Simulation summary

| crystal | space group | system | theory | remark | result |
|---|---|---|---|---|---|
| reaction Ti(CH3)2(NH3)Cp2* → Ti(CH3)2Cp2* + NH3* on N/Ti-terminated TiN(100) | - | - | RPBE//rev-vdW-DF2 | - | activation barrier from the adsorbed reactant 0.52 eV |
| N-terminated rock-salt TaN(111) / MnP-type NiSi(010) junction | - | listed from the bottom up, matched at 10:3 surface cells, strained by up to 1.7%, each crystal's close-packed rows turned from the last one's by 7° | DFT-PBEsol | the same calculation in r2SCAN missed its lab check; an idealized interface; a layer is distorted or partly rebuilt; counted to the lower form of the bare face | work of adhesion (between the lower TaN and the upper NiSi) 1.81 J/m² |
| non-crystalline In–Ga–Zn oxide with [In]:[Ga]:[Zn] = 1:4:1 | - | In atom (bonded to 5 O; 3.80 Å from the defect) at interstitial H (charge -1; as H on metal; nearest metals Ga at 1.6 Å, Ga at 2.1 Å, In at 3.1 Å, Ga at 3.3 Å and Ga at 3.4 Å) | HSE06 on r2SCAN geometries | such values missed their lab check, which had only other elements; a learned potential made the glass; usually not the lowest form at this charge; includes a lasting rearrangement of the glass | quadrupole coupling C_Q of ¹¹⁵In -323 MHz |
| ordered inverse spinel zinc orthostannate | P4122, no. 91 | point defect Si_{i}, with the pure elements as reservoirs | hybrid DFT (HSE06) | a lower state may be missing; the guest may have taken a host atom's site; not checked against measurements | formation energy with Fermi level in mid gap -3.71 eV; most stable charge with Fermi level in mid gap 4 e; formation energy with Fermi level at valence band top (charge +4) -10.34 eV |
| intergranular diffusion of Ti along the Σ5 (310)[001] symmetrical tilt boundary in fcc Al | - | - | DFT-PBEsol | the same calculation in r2SCAN missed its lab check | energy of the substitutional Ti above the most stable state of Ti there 0.00 eV; energy of the pair of substitutional Ti and a vacancy on Al sites above the most stable state of Ti there 0.72 eV; energy of the Ti interstitial or interstitialcy above the most stable state of Ti there 0.34 eV |
| an N dangling bond (backed by three Ga) with Se in place of the N near the interface of SiO2 on the polar faces of GaN | - | 1.1 Å into the GaN from interface 2, the N face, (000-1), of GaN against SiO2 | hybrid DFT (HSE06) | one site in one model; this method missed its lab check | transition level above valence band of GaN (+1/0) 0.37 eV |
| excess Ru atom in non-crystalline TeO2 | - | charge 0, mean over cells' lowest sites | DFT (r2SCAN) | a learned potential made the glass | Bader charge of Ru 1.02 e; net spin moment 0.0 μB |
| AlN(10-10), with one F on each top Al and one H on each top N | - | Cl atom (bonded to Mo; accepting 2 H bonds from N; one of 2 alike) of intact adsorbed MoO2Cl2, coverage 1.08 per nm² | r2SCAN on r2SCAN+rVV10 geometries | - | Bader charge of Cl (ground state) -0.53 e; Bader charge of Cl (with the core hole, counting its charge) 0.10 e; adsorbate's gain of Bader electrons with the core hole (which overstates the charge transfer) 0.10 |